InFeVBr₆ (space group P312, #149) was studied in GGA-PBEsol (remark: not the ground state; without LO-TO splitting), where its highest Γ-point phonon frequency equals 252 cm^-1.
Within r²SCAN, SrNi₂In₃ (space group P6/mmm, #191) is found to have a formation energy from the elements of -0.26 eV/atom.
Within PET-OMat-S+D3(BJ) (machine-learned potential), Zn₂SnGeN₄ (space group I4̄, #82) (+0.5% uniaxial deformation along [001]) is found to have a volume per atom of 12.5 Å³/atom.
RbNa2TaSe4 (space group I-42m) was studied in SCAN+rVV10, where its conduction-band effective mass equals 1.03 m0.